We ran HSE06 hybrid DFT on ordered ScIn0.5Ga0.5O3 in P1 (P1 chemical order, 50% hetero-pairs) (remark: doubtful: it includes the strain energy of another functional's geometry) and found that its energy difference ΔE with respect to the Cm arrangement having 29% dissimilar-atom pairs is -4.929 meV/atom.